Calculated properties

formula; symmetry; system; method; remark; top zone-centre optical mode [cm⁻¹]
Ca2MnO3; Immm; lattice parameters set to Ca2CuO3 values; GGA-PBEsol; without LO-TO splitting; 613
ZnPbP2; I-42d; -; GGA-PBEsol; without LO-TO splitting; 334
Sr2SiO4; Fddd; -; r2SCAN+D3(BJ)-ATM; without LO-TO splitting; 907
Pb3Ge2S3Se2; R3m; -; GGA-PBEsol; without LO-TO splitting; 236
HfNb2Mn; Immm; -; GGA-PBEsol; without LO-TO splitting; 252
CdZn3Hg2S5Se; Cm; +3.6% (001) biaxial strain; PET-MAD-S 1.6+D3(BJ) (machine-learned potential); without LO-TO splitting; 311
YScAlN3; P3m1; uniaxial [1-100] strain of +1.6%; GGA-PBEsol; without LO-TO splitting; 656
chromium(II) oxide; P42/mmc; -; SevenNet-0 (machine-learned potential); "not the ground state; without LO-TO splitting"; 498
SrSnC; P4/nmm; -; PET-OMAD-S (machine-learned potential); without LO-TO splitting; 638
RuCuZn; P4/nmm; lattice parameters set to RuCuAl values; PET-MAD-S 1.6 (machine-learned potential); without LO-TO splitting; 260
Au2InO4; I41/a; lattice parameters set to Cu2InO4 values; r²SCAN; without LO-TO splitting; 678
spinel CdIn2O4; Fd-3m; +1% uniaxial strain along [001], other dimensions held; GGA-PBEsol; without LO-TO splitting; 572
BaMg3La2; P4/mmm; -; HISS; without LO-TO splitting; 198
YIn3GaN5; R3m; -; r²SCAN; without LO-TO splitting; 669
Si4GeSn3; Cmm2; +4.5% biaxial strain in the (001) plane; GFN1-xTB (tight binding); without LO-TO splitting; 423
NbAu5; Cmmm; -; GGA-PBEsol; without LO-TO splitting; 170